Q: What does r2SCAN+D3(BJ) give for PtPdSe3S [Cm]?
A: The ΔH<sub>mix</sub> relative to PtPdS<sub>4</sub> (C2/m) and PtPdSe<sub>4</sub> (C2/m) is 3.412 meV per atom.

Q: What does TPSS give for PtPdSeS<sub>3</sub> [Cm] (remark: doubtful: it includes the strain energy of another functional's geometry)?
A: The ΔH<sub>mix</sub> relative to PtPdS<sub>4</sub> (C2/m) and PtPdSe<sub>4</sub> (C2/m) is 6.180 meV per atom.